Computed values

| compound | symmetry | case | method | remark | result |
|---|---|---|---|---|---|
| MnTi3C2As2 | P3m1 | - | PBEsol+DMFT | - | maximum long-time d-shell magnetic moment in the paramagnetic phase 1.598 μ_B; instantaneous d-shell moment (maximum over sites) 2.408 μ_B |
| Co<sub>3</sub>Fe<sub>3</sub>Cr<sub>2</sub>Mn<sub>3</sub>Si<sub>5</sub> | R3m | - | PBEsol+DMFT | - | maximum long-time d-shell magnetic moment in the paramagnetic phase 2.671 μ_B; instantaneous d-shell moment (maximum over sites) 3.024 μ_B |
| RuPtAl2 | P4/mmm | - | PBEsol+DMFT | - | maximum long-time d-shell magnetic moment in the paramagnetic phase 0.033 μ_B; instantaneous d-shell moment (maximum over sites) 1.362 μ_B |
| B2 rhodium aluminide | - | substitutional Re impurity at the Rh site (ReRh), 1 in every 16 substituted | PBEsol+DMFT | - | maximum long-time d-shell magnetic moment in the paramagnetic phase 0.016 μ_B; instantaneous d-shell moment (maximum over sites) 1.123 μ_B |
| Cu<sub>3</sub>MnTe<sub>4</sub> | P-43m | - | PBEsol+DMFT | - | maximum long-time d-shell magnetic moment in the paramagnetic phase 3.154 μ_B; instantaneous d-shell moment (maximum over sites) 3.444 μ_B |
| AlCo<sub>3</sub>Sc<sub>2</sub> | - | (10-10)-oriented film, slab thickness of about 9 Å, surface indexed in the ordered cell | PBEsol+DMFT | - | maximum long-time d-shell magnetic moment in the paramagnetic phase 0.635 μ_B; instantaneous d-shell moment (maximum over sites) 1.468 μ_B; quasiparticle mass enhancement 1.517 |
| Mn<sub>3</sub>Hf<sub>2</sub>Ge | R-3m | neutral Mn vacancy (VMn), supercell size: 24 atoms | PBEsol+DMFT | - | maximum long-time d-shell magnetic moment in the paramagnetic phase 0.945 μ_B; instantaneous d-shell moment (maximum over sites) 2.209 μ_B |
| FePdOTe | P4/nmm | - | PBEsol+DMFT | - | maximum long-time d-shell magnetic moment in the paramagnetic phase 3.115 μ_B; instantaneous d-shell moment (maximum over sites) 3.257 μ_B |
| Ta2RuAl3 | P63/mmc | - | PBEsol+DMFT | - | maximum long-time d-shell magnetic moment in the paramagnetic phase 0.127 μ_B; instantaneous d-shell moment (maximum over sites) 1.453 μ_B; quasiparticle mass enhancement 1.054 |
| hexagonal nickel nitride | - | (11-20) facet, 4.5 Å thin film | PBEsol+DMFT | - | maximum long-time d-shell magnetic moment in the paramagnetic phase 0.577 μ_B; instantaneous d-shell moment (maximum over sites) 1.095 μ_B; quasiparticle mass enhancement 2.613 |
| PtCo<sub>5</sub>Mn<sub>6</sub> | Immm | - | PBEsol+DMFT | - | maximum long-time d-shell magnetic moment in the paramagnetic phase 3.435 μ_B; instantaneous d-shell moment (maximum over sites) 3.618 μ_B |
| W<sub>4</sub>VCN<sub>4</sub> | P3m1 | substitutional F impurity at the N site (F<sub>N</sub>) (site 4 of 4), 1 in every 16 substituted | PBEsol+DMFT | - | maximum long-time d-shell magnetic moment in the paramagnetic phase 0.144 μ_B; instantaneous d-shell moment (maximum over sites) 1.718 μ_B |
| IrNb<sub>3</sub> | Pm-3n | - | PBEsol+DMFT | - | maximum long-time d-shell magnetic moment in the paramagnetic phase 0.070 μ_B; instantaneous d-shell moment (maximum over sites) 1.720 μ_B |
| NiY<sub>2</sub>BaO<sub>5</sub> | Immm | - | PBEsol+DMFT | not the ground state | maximum long-time d-shell magnetic moment in the paramagnetic phase 1.842 μ_B; instantaneous d-shell moment (maximum over sites) 1.892 μ_B |
| FeSi-type ruthenium monosilicide | P2<sub>1</sub>3 | substitutional Pd impurity at the Si site (PdSi), x_Pd = 6.25% | PBEsol+DMFT | - | maximum long-time d-shell magnetic moment in the paramagnetic phase 0.114 μ_B; instantaneous d-shell moment (maximum over sites) 1.454 μ_B |
| MnSe<sub>2</sub>O<sub>5</sub> | C2/c | neutral Se interstitial (Se<sub>i</sub>), supercell size: 32 atoms | PBEsol+DMFT | - | maximum long-time d-shell magnetic moment in the paramagnetic phase 4.868 μ_B; instantaneous d-shell moment (maximum over sites) 4.881 μ_B |